formula  symmetry  case  functional  remark  result
CdZnSeTe  R3m  -  PBEsol  doubtful  total (electronic + ionic) dielectric constant 11.6
HfSnO4  Cmmm  (100)-plane biaxial strain: +1.6%  GLLB-SC  -  electron band mass 0.36 m_e